Calculated properties

| Compound | Symmetry | Case | Functional | Remark | Voronoi spin population of the atom [electrons] |
|---|---|---|---|---|---|
| diamond cubic Si | - | pair made of a carbon interstitial and platinum on a lattice site, charge -1, spin 1/2, about Cs symmetry, nucleus: Si with 1 C at 1.81 Å and 3 Si at 2.34 to 2.42 Å, 1.81 Å from the atom with the most spin | r2SCAN on HSE06 geometries | - | 0.004 |
| beta-Si3N4 | No. 176 | pair made of a carbon-on-silicon substitution and a carbon-on-silicon substitution, charge -1, spin 1/2, about C1 symmetry, nucleus: Si with 4 N at 1.63 to 1.80 Å, 2.98 Å from the atom with the most spin | PBEsol on HSE06 geometries | this charge is never the stable one | 0.014 |
| 4H-SiC | P63mc | B on C's site, 4H polytype, charge 0, spin 1/2, on the quasi-cubic site of C, about C1 symmetry, nucleus: Si with 3 C at 1.89 to 1.90 Å and 1 B at 1.92 Å, 1.92 Å from the atom with the most spin, mean of 2 alike | DD-PBE0 on HSE06 geometries | - | 0.003 |
| ferroelectric orthorhombic HfO2 | - | oxygen divacancy, charge -1, spin 1/2, on the O site with 4 Hf at a mean 2.18 Å and the O site with 4 Hf at a mean 2.18 Å, about C1 symmetry, nucleus: Hf with 6 O at 2.06 to 2.22 Å, 3.4 Å from the atom with the most spin | r2SCAN on HSE06 geometries | this charge is never the stable one; the electron may be partly the host's own | 0.046 |
| alpha-quartz SiO2 | No. 154 | carbon-on-silicon substitution, charge +1, spin 1/2, about C1 symmetry, nucleus: Si with 4 O at 1.61 to 1.62 Å, 3.49 Å from the atom with the most spin | HSE06 | - | 0.000 |